First-principles data

At the optB86b-vdW level, monolayer H-MoSTe (Te-Mo-S from bottom to top) on monolayer MoSe2 with AbA CaC stacking (stacking listed bottom to top, anions in uppercase, layers strained to a common in-plane lattice constant) (remark: not checked against measurements; sensitive to the choice of valence shells) shows a total energy relative to the AbA BcB configuration of -7.94 meV per unit cell and an interlayer separation measured between the facing planes of atoms of 3.342 Å.